Simulation summary

* Cs2Sr4BiSbO10 in C2/m: r2SCAN average distance between Bi and its 6 nearest neighbours 2.122 Å, average distance between Sb and its 6 nearest neighbours 2.015 Å
* monoclinic Ba2BiSbO6: r2SCAN average distance between Bi and its 6 nearest neighbours 2.321 Å, average distance between Sb and its 6 nearest neighbours 2.001 Å
* SnBi3AsS7 in Cm: PBEsol average distance between Bi and its 6 nearest neighbours 2.838 Å, average distance between As and its 6 nearest neighbours 2.626 Å
* La3YBi2Sb2 in Cmmm: r2SCAN average distance between Bi and its 6 nearest neighbours 3.263 Å
* Au6Sn2BiSb3 in Amm2: r2SCAN average distance between Bi and its 6 nearest neighbours 2.909 Å
* In3BiSb2S6 in Cm: r2SCAN+rVV10 average distance between Bi and its 6 nearest neighbours 2.839 Å, average distance between Sb and its 6 nearest neighbours 2.783 Å
* Sc8BiSbSe6 in Cmmm: PBEsol average distance between Bi and its 6 nearest neighbours 2.837 Å
* InBiSb2Ga2Te9 in Cm: rev-vdW-DF2 average distance between Bi and its 6 nearest neighbours 3.158 Å, average distance between In and its 6 nearest neighbours 3.049 Å
* monoclinic BaBiO3 in C2/m: r2SCAN average distance between Bi and its 6 nearest neighbours 2.216 Å
* Sc5Bi2Sb2Te in C2/m: r2SCAN average distance between Bi and its 6 nearest neighbours 2.982 Å, average distance between Sb and its 6 nearest neighbours 2.945 Å
* BiSbSi2O7 in C2: HSE06 average distance between Bi and its 6 nearest neighbours 2.373 Å, average distance between Sb and its 6 nearest neighbours 2.317 Å